Calculated properties

MgO (Fm3̄m, #225), N incorporated on the O sublattice neighboring a missing O atom, charge +2, spin 1/2, about C2 symmetry, nucleus: Mg with 5 O at 2.03 to 2.11 Å and 1 N at 2.19 Å, 2.19 Å from the atom with the most spin, mean of 2 alike
functional: PBEsol on HSE06 geometries
remark: the isotropic part lacks core polarization
isotropic part of the ²⁵Mg hyperfine tensor: -2.49 MHz
anisotropic ²⁵Mg hyperfine coupling constant b (A∥ = a + 2b): -1.55 MHz